Computed values

* Rb2ZnGeS4 (#121): GGA-PBEsol single-crystal elastic constant C13 8.70 GPa, single-crystal elastic constant C33 104.3 GPa, single-crystal elastic constant C44 11.81 GPa, Poisson's ratio (Voigt–Reuss–Hill average) 0.263, longitudinal wave velocity of the polycrystalline aggregate 3.633 km s⁻¹, aggregate shear-wave velocity VS 2.060 km s⁻¹
* Hf3VC2Si2 (#156): GGA-PBEsol compression modulus 180 GPa
* MnRh2In (#166): HSE calculated band gap 0.00 eV
* Mg3HgTe4 (P-43m), at 2 GPa: r²SCAN lowest zone-center optical phonon frequency (negative if imaginary) 26.96 1/cm, average lattice thermal conductivity at 300 K 1.988 W/(m·K), directionally averaged lattice thermal conductivity at 300 K without isotope scattering 2.020 W/(m·K)